compound  symmetry  system  method  remark  result
Ta2PdS6 (tantalum palladium sulfide)  No. 12  -  PBEsol + SOC  -  ħω_p 2.2 eV; RMS Fermi speed 0.49 ×10⁶ m/s; spin-summed Fermi-level DOS 0.15 per eV per atom; dimensionless electron–phonon coupling (EPC) strength λ 0.30; electron-phonon coupling parameter for transport 0.37; λ_tr-weighted median phonon energy 17 meV
ordered Mg0.5Cd0.5O  No. 160  -  r2SCAN  -  NLO coefficient d_powder 18.7 pm/V; largest nonlinear optical coefficient d with fundamental and second harmonic polarised in the same direction 26.7 pm/V; nonlinear optical Miller delta δ_M 0.701 pm/V
Ga2Te3 (gallium telluride)  No. 109  free holes  r2SCAN + SOC  The undoped crystal's own electrons and holes change the coefficient by 10 μV/K or more up to 10¹⁸ per cm³ at 900 K, and the second set's often at heavier doping and lower temperature too. Those values hang on the gap, and on giving electrons and holes the same relaxation time. r2SCAN usually makes a gap too narrow. HSE06 gives these bands a gap of 1.41 eV  S (300 K, doping 1e+18 cm⁻³) 383 μV/K; S (300 K, doping 1e+19 cm⁻³) 199 μV/K; S (300 K, doping 1e+20 cm⁻³) 83 μV/K; S (300 K, doping 1e+21 cm⁻³) 35 μV/K
BeAl2SiN4  No. 121  -  r2SCAN  -  vibrational free energy at 50 K 107 meV/atom; vibrational free energy at 100 K 106 meV/atom; vibrational free energy at 200 K 104 meV/atom; vibrational free energy at 298 K 98 meV/atom; vibrational free energy at 600 K 50 meV/atom; vibrational free energy at 1000 K -63 meV/atom